{"formula": "bare Ru(0001) slab", "case": "HfCl4 adsorbed on a full inhibitor layer of bis(dimethylamino)dimethylsilane (bound by SiMe2(NMe2)2 → SiC6H17N2* + ½ H2; 1.9 per nm²), less one molecule per cell,, supercell area of 1.57 nm²", "xc": "rev-vdW-DF2//r2SCAN+rVV10", "remark": "not checked against measurements", "energy change on adsorption of the intact molecule (negative if bound) [eV]": -2.64}
{"formula": "bare W(110) slab", "case": "tris(dimethylamino)silane adsorbed on a full inhibitor layer of butanethiol (bound by BuSH → C4H9* + S* + ½ H2; 2.7 per nm²), supercell area of 1.48 nm²", "xc": "r2SCAN+rVV10", "remark": "not checked against measurements", "energy change on adsorption of the intact molecule (negative if bound) [eV]": -0.87}
{"formula": "dried amorphous SiO2, with strained, exposed Si and 1.4 free OH per nm²", "case": "MoCl5 adsorbed on a full inhibitor layer of butanethiol (bound by BuSH → C4H9S* + H*; 0.7 per nm²), 1.45 nm² cell", "xc": "rev-vdW-DF2//r2SCAN+rVV10", "remark": "not checked against measurements; one patch of a glass that a learned potential made; the slab has a lower form", "energy change on adsorption of the intact molecule (negative if bound) [eV]": -0.73}
{"formula": "a-Si3N4 with 4.3 NH2/nm² and 4.3 NH/nm²", "case": "MoCl5 adsorbed on a full inhibitor layer of octylphosphonic acid (bound by OctPO3H2 + NH2* → PC8H18O3* + NH3; 4.3 per nm²), supercell area of 1.16 nm²", "xc": "r2SCAN+rVV10", "remark": "not checked against measurements; one patch of a glass that a learned potential made; the slab has a lower form", "energy change on adsorption of the intact molecule (negative if bound) [eV]": -0.54}